## insertion channel of the gas-phase SiH2 + ZrCl4 reaction leading to Zr(SiH2Cl)Cl3
ωB97X-D3(BJ) results
remark: the bond is only partly broken in the product
ΔS_rxn at 298 K and 1 bar: -141.1 J/(mol K)
ZPE contribution to the enthalpy of reaction: 14.7 kJ/mol

## zirconium (space group No. 194), H–vacancy complex, nearest neighbors of H: 3 Zr
DFT-r2SCAN results
ħω_min of the three H normal modes (frozen host): 88 meV
second-lowest of the three local vibrational mode energies of H (host atoms fixed): 122 meV
highest H vibrational frequency ħω in the rigid-lattice approximation: 173 meV

## K4P3 (space group No. 63), r2SCAN-relaxed structure, a < b < c
HSE06 + Boltzmann transport with a constant mean free path results
remark: not checked against measurements; without dispersion, so weakly bound layers or chains may lie too far apart
transverse ordinary magnetoresistance Δρ/ρ0 (three-axis mean, B × mean free path = 100 T·nm): 0.37 %
transverse ordinary magnetoresistance Δρ/ρ0 (three-axis mean, B × mean free path = 1000 T·nm): 32 %
orbital Δρ/ρ (B ∥ I, three-axis average, Bℓ = 100 T nm): 0.14 %
orbital Δρ/ρ (B ∥ I, three-axis average, Bℓ = 1000 T nm): 7.2 %

## beta-silicon nitride (space group No. 176), Rh atom occupying a Si lattice site
DFT-r2SCAN results
remark: the spin is unsure
unpaired-spin count for q = +1: 0.0
unpaired-spin count for q = 0: 1
unpaired-spin count for q = -1: 2
unpaired-spin count for q = -2: 3
unpaired-spin count for q = -4: 1
unpaired-spin count for q = -5: 0.0